{"formula": "RbAu2AsS4", "sg": "I222", "case": "P substituting for As, 1 in 4", "xc": "DD-r2SCANH", "computed widest gap in the density of states around EF [eV]": 2.638, "computed energy gap between occupied and unoccupied states [eV]": 2.638}